Computed values

Formula, Symmetry, Functional, Result
Rh2MnAl, Fm-3m, r2SCAN meta-GGA, largest sphere-integrated spin magnetisation 3.88 Bohr magnetons
C14H13AgF6N5P, P-1, r2SCAN+rVV10, DOS effective mass m*_DOS (holes) 9.0 mₑ; NV (300 K) 6.7e+20 per cm³; E(VB) − E(VB−1) 0.09 eV
CdSbSe2Cl, "C2/m, #12", HSE06 hybrid DFT, "theoretical minimum direct energy gap 1.85 eV; theoretical band gap with SOC 1.78 eV; theoretical direct gap Eg,dir with spin-orbit coupling included 1.78 eV"
Au5Pt4, "I4/mmm, #139", r2SCAN meta-GGA, imaginary dielectric function ε2 (interband only) at 0.5 eV 60; imaginary dielectric function ε2 (interband only) at 0.75 eV 40; imaginary dielectric function ε2 (interband only) at 1 eV 38; imaginary dielectric function ε2 (interband only) at 1.25 eV 32; imaginary dielectric function ε2 (interband only) at 1.5 eV 26; imaginary dielectric function ε2 (interband only) at 2 eV 19
MnY2SrN4, "Cmcm, #63", r2SCAN meta-GGA, theoretical band-gap energy 0.00 eV
TiHfCSe, "P-6m2, #187", r2SCAN meta-GGA, Re(ε) at 633 nm 0.14; imaginary part of the dielectric function at 633 nm 10
CsGeH3, "Pnma, #62", r2SCAN meta-GGA, E_f -0.21 eV/atom
elpasolite CrNaRb2F6, -, r2SCAN+U, mean atoms-in-molecules (AIM) charge on Rb 0.91 e; mean atoms-in-molecules (AIM) charge on Na 0.91 e; mean atoms-in-molecules (AIM) charge on Cr 2.04 e; mean atoms-in-molecules (AIM) charge on F -0.79 e